Simulation summary

Compound, System, Functional, Remark, "Al 2p3/2 binding energy (referenced to the vacuum level of the adsorbate-free surface, calibrated to one measured line) [eV]"
hydroxyl-terminated α-Al2O3(0001) at a bridging OH coverage of 15.3 nm⁻², "surface Al atom (bonded to 5 O, and to S of the adsorbate; 0.8 Å below the adsorbate-free surface's top heavy atom) beside the adsorbed product of the step OH* + EtSH → SEt* + H2O, surface coverage 0.73 nm⁻²", HSE06 ΔSCF on r²SCAN+rVV10 geometries, "its lab check passed, but had no case like this; its calibration, in a metal, may not carry over; the product may have lower forms", 77.64